Calculated properties

When an O atom (bonded to 3 Ga; 3.17 Å from the defect) at an O vacancy holding one H (charge +1; as H on metal; the missing O was bonded to 2 Ga; nearest metals Ga at 1.8 Å, Ga at 2.4 Å, Zn at 2.7 Å, Ga at 2.9 Å and Zn at 3.0 Å) in In-Ga-Zn oxide (amorphous, 1:4:1 metal atomic ratio) is calculated with LAK on r2SCAN geometries (remark: such values missed their lab check; a learned potential made the glass; the sign means little, as η is near 1), the oxygen-17 quadrupolar coupling C_Q is -5.20 MHz.

We ran HSE06 on r2SCAN geometries on an O atom (bonded to 4 Zn; 3.46 Å from the defect) at an O vacancy (charge +2; the missing O was bonded to 4 Zn; nearest metals Zn at 2.0 Å, Zn at 2.1 Å, Zn at 2.3 Å, Zn at 2.5 Å and Zn at 3.3 Å) in amorphous indium-zinc oxide (1:5 In:Zn) (remark: such values missed their lab check; a learned potential made the glass; includes a lasting rearrangement of the glass) and found that its oxygen-17 quadrupolar coupling C_Q is -3.05 MHz.

When an O atom (bonded to 1 In and 3 Zn; 2.95 Å from the defect) at two interstitial H from a split H2 (charge 0; as one H on metal and a hydroxyl; the metals nearest to either H are Zn at 1.6 Å, Zn at 1.7 Å, Zn at 2.5 Å, Zn at 2.5 Å and In at 2.7 Å) in amorphous indium-zinc oxide (1:3 In:Zn) is calculated with LAK on r2SCAN geometries (remark: such values missed their lab check; a learned potential made the glass; includes a lasting rearrangement of the glass), the oxygen-17 quadrupolar coupling C_Q is 2.65 MHz.

We ran LAK on r2SCAN geometries on an O atom (bonded to 3 In at 2.08 to 2.21 Å) in In-Ga-Zn oxide (amorphous, 3:2:1 metal atomic ratio) (quenched sample no. 4, free of defects) (remark: such values missed their lab check; a learned potential made the glass) and found that its oxygen-17 quadrupolar coupling C_Q is 5.14 MHz.